AuCl3Cs [Pm-3m], r²SCAN geometry
functional: hybrid DFT (HSE06)
remark: without dispersion, so weakly bound layers or chains may lie too far apart
areal ballistic conductance for transport normal to the (001) plane: 0.210 ×10¹⁵ S/m²
areal ballistic conductance for transport normal to the (110) plane: 0.248 ×10¹⁵ S/m²
areal ballistic conductance for transport normal to the (111) plane: 0.257 ×10¹⁵ S/m²